Computed values

We ran r²SCAN on Ag2SbAlTe4 (space group C2) and found that its average volume per atom is 33.9 A^3/atom.